Calculations on the intermediate in the aqueous cleavage of the Ga-P bond of Ga(OH)2(H2O)-PH2 (a cluster model of GaP) by OH⁻ (4 further explicit waters, etchant at 1 mol/L, hydrolysis; at this point: with the bond broken and no new group other than water on the metal) with ωB97M-V/SMD//B3LYP-D4 yield an intrinsic atomic orbital charge on the central Ga of 1.37 e and an intrinsic atomic orbital charge on the leaving P of -0.63 e.